Computed values

formula & symmetry & functional & formation energy [eV/atom] & experiment \\
\hline
YZr11N16 (yttrium zirconium nitride) & Pm, monoclinic & DFT-r2SCAN & -1.7 & - \\
Sc6Ta3C8Br & P-3m1, trigonal & DFT-r2SCAN & -0.8 & - \\
ordered In0.25Ga0.75N & Pmc2_1, orthorhombic & DFT-r2SCAN & -0.5 & - \\
WSbAsSe2 & Pca2_1, orthorhombic & HSE06+D3 & -0.3 & - \\
Hf2AgN (hafnium silver nitride) & Cmcm, orthorhombic & DFT-r2SCAN & -1.0 & - \\
Mg9W12(OH)2S24I4Cl12 & P3 & DFT-r2SCAN & -1.3 & - \\
beta-MnSe & - & DFT-HSE06 & -1.1 & MnSe (α, Fm-3m): formation enthalpy -0.8887 eV/atom (298.15 K) \\
Sc2MgC (scandium magnesium carbide) & P6_3/mmc, hexagonal & DFT-r2SCAN & -0.4 & - \\
Mg30SnSe32 (magnesium tin selenide) & Amm2, orthorhombic & r²SCAN+rVV10 & -1.4 & - \\
MgAl2Ge4As2Te2 & P-3m1, trigonal & r²SCAN+rVV10 & -0.4 & - \\
Zr2Fe2GeSi & Pmn2_1, orthorhombic & DFT-r2SCAN & -0.7 & - \\
BaHfTi3N5 (barium hafnium titanium nitride) & Cmcm, orthorhombic & DFT-r2SCAN & -1.7 & - \\
Ta-Hg-Bi compound Ta4HgBi2 & I4/mmm, tetragonal & DFT-r2SCAN & 0.0 & - \\
ScZr6Pb2C6 & R-3m & DFT-r2SCAN & -0.8 & - \\
ZnSc4In2SnS12 & P21 & DFT-r2SCAN & -1.4 & - \\
Ag13Te (silver telluride) & Cmcm, orthorhombic & r²SCAN+rVV10 & 0.0 & - \\
Y2MgSiO6 & P2_1/c, monoclinic & r²SCAN0 & -3.5 & - \\
Ca-Pd-Ga compound CaPd2Ga2 & I4/mmm, tetragonal & DFT-r2SCAN & -0.8 & - \\
Gd7Cu16HfO32 (gadolinium copper hafnium oxide) & P1, triclinic & r²SCAN+U & -1.9 & - \\
V17Si40 (vanadium silicide) & C2, monoclinic & DFT-r2SCAN & -0.3 & - \\
Ba-Sc-Ir-Pd compound Ba2Sc8Ir5Pd3 & I4/mmm, tetragonal & DFT-PBEsol & -0.8 & - \\
Gd2O2Te & I4/mmm, tetragonal & r²SCAN+rVV10 & -3.2 & - \\
YAgO2 (yttrium silver oxide) & R-3m, rhombohedral & DFT-r2SCAN & -2.3 & - \\
AlNbO4 & I41md & DFT-r2SCAN & -3.0 & - \\